crystal & space group & theory & result \\
\hline
CsAuSnSe3 & C2/m, no. 12 & r2SCAN+rVV10 shifted to the HSE06 gap & refractive index extrapolated to infinite wavelength 2.43; high-frequency dielectric constant ε∞ 5.90; refractive index n (λ = 589 nm) 2.72; Δn(λ → ∞) 0.238; Δn at 589 nm 0.505; direct absorption edge (α = 1 μm⁻¹) 1.93 eV \\
AgBeF3 & C2/c, no. 15 & HSE06 & theoretical Eg 4.24 eV \\
Gd3AlCrS7 & P1, no. 1 & r2SCAN & bulk-to-shear modulus ratio 1.91; speed of sound (longitudinal) 4.63 km/s; transverse wave speed cT 2.57 km/s; mean sound velocity vm 2.86 km/s; ΘD 309 K; glass limit of κ_lat 0.71 W/mK \\
Ba2Ir2In3 & C2/m, no. 12 & r2SCAN & L* (CIELAB colour) 73; a* 3; CIELAB b* -2; chroma C* 4 \\
K3TaPo2Se2 & Fmm2, no. 42 & r2SCAN+rVV10 shifted to the HSE06 gap & theoretical absorption onset energy minus bandgap 0.03 eV; direct absorption edge (α = 10 μm⁻¹) 2.56 eV; linear absorption coefficient (direct transitions, 589 nm) 2.7 per μm; ideal PCE at 0.5 μm absorber thickness (direct transitions only) 22.9 % \\
La2NiRu & P2_1/m, no. 11 & r2SCAN & partial DOS of La 5d states at EF per eV and La atom 0.28; partial DOS of La 4f states at EF per eV and La atom 0.029; partial DOS of Ni 3d states at EF per eV and Ni atom 0.28; partial DOS of Ru 4d states at EF per eV and Ru atom 0.33 \\
YAgNpS4 & Imma & r2SCAN+rVV10 & electron effective mass m* 4.60 mₑ \\
Y3SbS & Cmcm & r2SCAN+rVV10 & average Bader volume of Y 19.5 Å^3; average Bader volume of Sb 42.0 Å^3; average Bader volume of S 27.3 Å^3 \\
Sr3In4Pb & Cmcm, no. 63 & r2SCAN & Drude plasma energy ħΩ_p 1.79 eV; vF,rms 4.75 ×10⁵ m/s; ρ0λ product 79.8 ×10⁻¹⁶ Ω m²; plasma frequency along the direction where it is lowest 1.32 eV; largest intraband plasma frequency 2.31 eV; product of resistivity and electron mean free path along the most favourable axis 53.2 ×10⁻¹⁶ Ω m² \\
LaFe2Ni3 & P6/mmm, no. 191 & r2SCAN & spectral reflectance R(λ) at 450 nm 60 %; spectral reflectance R(λ) at 550 nm 57 %; spectral reflectance R(λ) at 633 nm 59 %; spectral reflectance R(λ) at 650 nm 60 % \\
Hf2ON2 & C2 & r2SCAN & Hf–N nearest-neighbor distance 2.02 angstrom; Hf–O nearest-neighbor distance 2.06 angstrom \\
V2RuPt8 & C2/m, no. 12 & r2SCAN & size of the spin moment per vanadium atom with spin-orbit interaction included 1.18 Bohr magnetons; size of the spin moment per ruthenium atom with spin-orbit interaction included 1.20 Bohr magnetons; size of the spin moment per platinum atom with spin-orbit interaction included 0.11 Bohr magnetons; net spin magnetic moment including spin–orbit interaction 0.56 μB per formula unit \\
Ti3V3Pt2 & R32, no. 155 & r2SCAN & average Bader volume of Ti 10.4 Å^3; average Bader volume of V 12.4 Å^3; average Bader volume of Pt 24.9 Å^3 \\
CaAl3Si & I4mm, no. 107 & r2SCAN & elastic modulus c11 70.4 GPa; elastic modulus c12 50.7 GPa; elastic modulus c13 61.3 GPa; elastic modulus c33 117 GPa; elastic modulus c44 29.2 GPa; elastic modulus c66 20.3 GPa \\
ZnTlSb & Pnma, no. 62 & r2SCAN+rVV10 & EFG tensor eigenvalue Vzz for Zn 2.66 ×10²¹ V/m²; asymmetry parameter of the electric field gradient at Zn 0.20; magnitude of the Zn quadrupole coupling constant 7.86 MHz; highest Zn NQR frequency 2.34 MHz; EFG tensor eigenvalue Vzz for Tl -6.16 ×10²¹ V/m²; asymmetry parameter of the electric field gradient at Tl 0.94 \\
MgZr2Au3 & P4/mmm & r2SCAN & Mg–Au nearest-neighbor distance 2.84 angstrom; Zr–Au nearest-neighbor distance 2.97 angstrom \\
LiMo2SbO8 & C2/c, no. 15 & r2SCAN & number of 4d electrons per molybdenum atom in filled states 3.3; centroid of the occupied Mo 4d PDOS (E_VBM = 0) -4.89 eV; number of 5s electrons per antimony atom in filled states 1.6; centroid of the occupied Sb 5s PDOS (E_VBM = 0) -5.90 eV; number of 5p electrons per antimony atom in filled states 1.4; centroid of the occupied Sb 5p PDOS (E_VBM = 0) -3.55 eV \\
Ta6Ni16Si7 G phase & - & r2SCAN & average QTAIM charge of Ta 1.31 e; average QTAIM charge of Ni -0.61 e; average QTAIM charge of Si 0.27 e \\
Sc2MoMn3 & C2/m, no. 12 & r2SCAN & Mo–Mn nearest-neighbor distance 2.57 angstrom; NN Mn–Mn separation 2.61 angstrom; Sc–Mn nearest-neighbor distance 3.03 angstrom \\
RbSrBiCl6 & P-31c, no. 163 & r2SCAN+rVV10 & theoretical minimum direct band gap 4.81 eV; theoretical Eg (with SOC) 3.51 eV \\
LaRhIrAs2 & P4/nmm, no. 129 & r2SCAN & largest local spin moment inside an integration sphere 0.38 Bohr magnetons \\
AuTeO4 & C2/m & r2SCAN & V/N 12.9 A^3/atom \\
Ba2In2Al & C2/m, no. 12 & r2SCAN & bulk modulus K 29 GPa \\
Zr2ZnGe & P2_1/m, no. 11 & r2SCAN & ε1 at 633 nm 5.3; Im(ε) at 633 nm 15 \\
CuMg31O32 & P4/mmm & r2SCAN+U & number of 3d electrons per copper atom in filled states 9.2; centroid of the occupied Cu 3d PDOS (E_VBM = 0) -3.72 eV; number of 2p electrons per oxygen atom in filled states 5.5; centroid of the occupied O 2p PDOS (E_VBM = 0) -2.61 eV \\
Pd4InBi & C2/m, no. 12 & r2SCAN & average interband ε₂ between 800 and 2500 nm 38 \\
CaY2As2 & P4/mbm, no. 127 & r2SCAN & enthalpy of formation -1.34 eV/atom \\
YAgGa & P-62m & r2SCAN & partial DOS of Y 4d states at EF per eV and Y atom 0.77; partial DOS of Ag 4d states at EF per eV and Ag atom 0.10; partial DOS of Ga 4s states at EF per eV and Ga atom 0.019; partial DOS of Ga 4p states at EF per eV and Ga atom 0.71 \\
SrCa2YAu4 & R-3m, no. 166 & r2SCAN & EFG tensor eigenvalue Vzz for Sr 0.33 ×10²¹ V/m²; asymmetry parameter of the electric field gradient at Sr 0.00; magnitude of the Sr quadrupole coupling constant 2.46 MHz; highest Sr NQR frequency 0.410 MHz; EFG tensor eigenvalue Vzz for Ca 0.38 ×10²¹ V/m²; asymmetry parameter of the electric field gradient at Ca 0.00 \\
Pb2MgBr6 & C2/m, no. 12 & r2SCAN+rVV10 & average Bader volume of Pb 24.1 Å^3; average Bader volume of Mg 6.1 Å^3; average Bader volume of Br 35.3 Å^3 \\
PdP3O9 & P-1 & r2SCAN & opposite-spin valence band edge below the VBM 0.71 eV; fully spin-polarised energy range at the bottom of the conduction band 0.28 eV \\
K2RuO3 & P6_3/m, no. 176 & r2SCAN & ΔE_hull 21 meV atom⁻¹; cohesive energy 4.17 eV/atom; volumetric mass density 2.97 g/cm³ \\